Computed values

A (110)-oriented surface of MgNbCo2 (Fm-3m) (8.4 Å film) was studied in HSE06, where its density of states within about 0.2 eV of the Fermi level equals 0.464 states/eV per atom, its spin polarisation near the Fermi level equals 2.69 % and its largest spin moment on one atom equals 1.698 μB. A (11-20)-oriented surface of RaCd2As2 (P-3m1) (6.8 Å film) was studied in TM, where its ionization energy equals 3.70 eV. Within r²SCAN+D3(BJ), S substituting for Cl in Cs2SeF2Cl4 (I4/mmm) (1 in 16) is found to have a net spin moment of the cell of 1 μB and a largest spin moment on one atom of 0.583 μB. Within HISS, CuAu-type NbIr is found to have a calculated band gap of 0.00 eV. Experiment gives NbIr (phase not stated) a band gap of 0 eV (a metal, no gap). Within HSE06, substitutional Cr on the Mn site (Cr_Mn) in theta-MnN (I4/mmm) (1 in 16) is found to have a density of states within about 0.4 eV of the Fermi level of 0.192 states/eV per atom, a spin polarisation near the Fermi level of 7.66 %, a net spin moment of the cell of 0.992 μB and a largest spin moment on one atom of 3.866 μB. Within LDA, a neutral Ca vacancy (V_Ca) in CaSb3 (C2/m) (32-atom cell) is found to have a density of states within about 0.4 eV of the Fermi level of 0.309 states/eV per atom. Within SG4, substitutional Co on the Ni site (Co_Ni) in LaNi2Ga (R-3m) (1 in 16) is found to have a density of states within about 0.4 eV of the Fermi level of 0.712 states/eV per atom. Mo substituting for Zr (next to 2 In and 10 Zr) in Zr5In (P-62m) (1 in 30) was studied in r2SCAN, where its lattice constant a equals 5.517 Å, its lattice constant c equals 5.162 Å, its mean distance from the doped site to its 12 nearest neighbours equals 3.113 Å and its change in volume per atom equals -1.098 %.